{"formula": "Cd6STe5", "sg": "P-4m2", "xc": "PET-MAD-S 1.6 (machine-learned potential)", "bulk modulus [GPa]": 41}
{"formula": "B2 PdZr", "xc": "MACE-MPA-0 (machine-learned potential)", "remark": "doubtful: the cell is unstable against strain in DFT", "bulk modulus [GPa]": 127}